formula & case & theory & remark & ¹⁷O C_Q [MHz] \\
\hline
non-crystalline InGaZnO4 formed by cooling at 3 kelvin per picosecond & O atom (bonded to 2 In and 1 Ga; 3.66 Å from the defect) at an O vacancy holding two H (charge +2; as one H on metal and a hydroxyl; the missing O was bonded to 2 In and 1 Zn; nearest metals In at 2.1 Å, Zn at 2.1 Å, In at 2.2 Å, Ga at 2.9 Å and Zn at 3.4 Å) & HSE06 on r2SCAN geometries & such values missed their lab check; a learned potential made the glass & 5.62 \\